{"compound": "2H-molybdenum(IV) selenide", "space_group": "P63/mmc, hexagonal", "system": "Ru interstitial (Ru_{i})", "method": "r2SCAN+rVV10 with HSE06 band edges", "remark": "a lower state may be missing", "maximum stable charge state, q_max [e]": 2}